First-principles data

Within r²SCAN+rVV10, HfCp2Me2 adsorbed on amorphous SiO2 with 4.1 F per nm² (associative (non-dissociative) adsorption at 0.69 nm⁻²) (remark: one small patch, and a learned potential made the glass; the surface is metastable, as it has a lower form) is found to have a net Bader charge on the adsorbate of 0.04 e and a vacuum level shift on adsorption of -0.19 eV.
Within HISS, the Cl_O defect in melt-quenched amorphous InGaZnO4 (quench rate: 3 K/ps) (first shell of the O site before the defect is introduced: Ga at 1.87 Å, Zn at 2.06 Å, In at 2.12 Å) (remark: a learned potential made the glass; not checked against measurements; one site in one model) is found to have a reaction energy of filling the O vacancy (negative if favourable) (from ½Cl2, charge 0 when empty and +1 when filled, Fermi level at the conduction band minimum) of -2.36 eV and a reaction energy of filling the O vacancy (negative if favourable) (from ½Cl2, charge +2 when empty and +1 when filled, Fermi level at the conduction band minimum) of -3.19 eV.